Crystal, Space group, Method, Volume per atom [Å³/atom]
Zr2S, P63/mmc, GGA-PBEsol, 20
RuIr, "Pmma, #51", LDA, 13